Simulation summary

Within r2SCAN meta-GGA, trigonal CaMg5Bi4 (P-3m1) is found to have a density ρ of 5.71 g/cm^3, a ΔE vs. competing phases of 5 meV atom⁻¹ and a cohesive energy of 2.49 eV atom⁻¹.
Within r2SCAN meta-GGA, tetragonal ZrTi2Sb (P42/mmc) (spin polarization neglected) is found to have a density ρ of 6.68 g/cm^3, a cohesive energy of 4.79 eV atom⁻¹ and a DOS at the Fermi level of 1.577 per eV per atom.